Simulation summary

According to DFT (r2SCAN), Y5MgRh6 (space group Immm) has a nearest neighbours (Y–Rh) of 2.82 Å and a nearest neighbours (Mg–Rh) of 2.90 Å.
At the DFT (r2SCAN) level, Y2Nb4Zn3C3 (space group C2/c) shows an electrons per atom (filled shells, Y 4d) of 2.2, a band centre from the Fermi level (filled shells, Y 4d) of -2.46 eV, an electrons per atom (filled shells, Nb 4d) of 4.2, a band centre from the Fermi level (filled shells, Nb 4d) of -2.75 eV, an electrons per atom (filled shells, Zn 3d) of 9.9 and a band centre from the Fermi level (filled shells, Zn 3d) of -7.04 eV.
At the r2SCAN+U shifted to the HSE06 gap level, MgMnO2 (space group Pmmn) shows a refractive index at long wavelengths of 1.89, an electronic permittivity of 3.58, a refractive index at 589 nm of 1.92, a birefringence at long wavelengths of 0.037, a birefringence at 589 nm of 0.042 and a Abbe number of 37.
At the hybrid DFT (HSE06) level, KMgMnCl5 (space group C2/c) shows a calculated band gap of 5.7 eV.